First-principles data

At the r2SCAN+rVV10 level, perovskite SrZrO3 with 2 Ca for Sr in 8 formula units (one quasi-random cell, stress-free) (remark: not checked against measurements) shows a formation energy relative to 0.75 perovskite SrZrO3 + 0.25 perovskite CaZrO3 of 38.2 meV per formula unit.